α-cristobalite SiO2(101) with 4.9 single silanols per nm², band of the umbrella of CH3 bonded to Ga (2 modes per cell) at the reacting site after the step Hf-O-H* + GaMe3 → Hf-O-GaMe2* + CH4 (earlier: HfCl4 binds at O-H and loses Cl as HCl, then H2O replaces the grafted group's Cl with OH, releasing HCl (three times)), 1.6 nm² cell
functional: DFT-PBEsol
remark: such values missed their lab check in r2SCAN+rVV10; the product may have lower forms
ω$_{harm}$ (intensity-weighted mean): 1171 cm-1